PET-OMat-S+D3(BJ) (machine-learned potential) predicts that a substitutional Pd impurity at the Si site (PdSi) in silicon disulfide [#14] (substituted fraction x = 1/12) has a substitution energy E_sub of 3.29 eV.

r²SCAN gives the (001) surface of YGeBi [Cmcm] (12.4 Å film) a work function Φ of 3.76 eV.

r²SCAN gives the (001) facet of YHfSb [#129] (8.1 Å thick) a work function Φ of 2.15 eV.

HSE predicts that a substitutional Mo impurity at the W site (Mo_{W}) (next to 1 V and 7 W) in V2W7 [#164] (substituted fraction x = 1/28) has a density of states within about 0.4 eV of the Fermi energy of 0.346 states/eV per atom.

r²SCAN predicts that the (001) surface of Ba2In2O5 [C2/m] (11.9 Å film) has an IP of 4.90 eV.

TASK predicts that a neutral C monovacancy (VC) in Ti5CN4 [#139] (50-site supercell) has a density of states within about 0.4 eV of the Fermi energy of 0.375 states/eV per atom.

HSE gives a substitutional Li atom (LiTi) (14-fold site) in omega-phase titanium (doped with 5.56% lithium) a density of states within about 0.4 eV of the Fermi energy of 0.679 states/eV per atom.

GGA-PBEsol predicts that a substitutional Pb impurity at the Ge site (PbGe) in BaSrGeSe4 [#11] (substituted fraction x = 1/4) has a substitution energy E_sub of 1.29 eV.

HSE gives the (10-10) facet of Y3CuAl3Si2 [#189] (5.9 Å thick) (remark: doubtful: it includes the strain energy of another functional's geometry) a surface energy of 1.28 J/m2.

HSE predicts that Sr2Ag2ZrSe2S3 [C2/m] has a computed band-gap energy of 0.94 eV.

r²SCAN gives Li substituting for Pd (next to 4 Ag, 2 La and 6 Pd) in LaPd5Ag2 [C2/m] (1 in 20) a lattice parameter a of 5.959 angstrom, a b lattice parameter of 5.959 angstrom, a c lattice constant of 8.348 angstrom, an average distance from the impurity site to the 12 nearest atoms of 2.913 angstrom and a change in average atomic volume of -0.040 %.

r2SCAN+SOC predicts that the (100) surface of BaZnO2 [Pnma] (6.0 Å film) has a computed minimum direct band gap of 2.267 eV.

HSEsol gives the (100) surface of Cd4HgS4Te [Imm2] (8.5 Å film) a computed minimum direct band gap of 1.590 eV.

GGA-PBEsol gives Mg4Zr4Pd3Pt5 [#8] a density of states within about 0.4 eV of the Fermi energy of 0.573 states/eV per atom and a mixing energy relative to MgZrPd2 and MgZrPt2 in the P63/mmc structure of -14.41 meV atom⁻¹.

rMS-RPBEl predicts that a substitutional Fe impurity at the Ga site (FeGa) in Ni2GaO4 [#141] (substituted fraction x = 1/4) (remark: doubtful: it includes the strain energy of another functional's geometry) has a substitution energy E_sub of 1.60 eV.

r²SCAN predicts that Cu4CoSnSiS7 [#1] (remark: not the ground state) has a cell volume per atom of 18.5 Å3/atom.